Calculated properties

When the Ag_Zn–N_O complex in zincite (ZnO) (charge 0, spin 1, about C1 symmetry, nucleus: Zn with 3 O at 1.95 to 1.98 Å and 1 N at 1.97 Å, 1.97 Å from the atom with the most spin) is calculated with r²SCAN on HSE06 geometries (remark: the ground state is unsure), the ⁶⁷Zn quadrupolar coupling constant C_Q is 6.09 MHz and the integrated spin magnetization in the atom's Voronoi volume is 0.029 electrons.
We ran r2SCAN on an extra C atom in amorphous Ru72B28 (mean over cells, at the highest saddle of the easiest endless path) (remark: a learned potential made the glass) and found that its carbon–host closest-approach distance is 1.89 angstrom and its coordination number of C is 4.7.